DFT results

cubic calcium fluoride (space group Fm3̄m), complex of a hydrogen interstitial defect and a hydrogen interstitial defect, charge 0, D3d symmetry; RPBE at r2SCAN's lattice; hydrogen–hydrogen bond distance in the defect centre 0.729 angstrom